PBE0-D3(BJ) on r2SCAN+rVV10 geometries predicts that the reaction Zr-O + HCl → Zr-Cl + H-O of one molecule with one Zr-O bond in amorphous Zr2Al2O7 (at one 2.17 Å bond picked as typical, with the attacked Zr bonded to 8 O, and the leaving O to 1 Al and 2 Zr at angles of 97° and 112° to the bond) (remark: a learned potential made the glass; the molecule splits at another bond first; the attacked bond doesn't fully break) has a computed Γ–Γ gap of the periodic cell in the product configuration of 5.87 eV.